We ran r2SCAN on Tl₂PO₃ (No. 61) and found that its average Bader charge of Tl is 0.76 e, its average Bader charge of P is 3.02 e and its average Bader charge of O is -1.51 e.
We ran r2SCAN shifted to the HSE06 gap on ZnGa₃ON₃ (No. 1) and found that its refractive index extrapolated to infinite wavelength is 2.19, its high-frequency dielectric constant ε∞ is 4.81, its optical constant n at 589 nm is 2.29, its Δn (long-wavelength limit) is 0.031, its Δn at 589 nm is 0.074 and its direct-transition absorption onset at α = 1 × 10⁴ cm⁻¹ is 1.91 eV.
We ran r2SCAN on Mo₃PtB₃ (No. 63) and found that its product of resistivity and electron mean free path along the least favourable axis is 18.0 ×10⁻¹⁶ Ω m².
We ran r2SCAN+U on NbVMoO₆ (No. 15) and found that its electron effective mass m* is 1.10 m_0.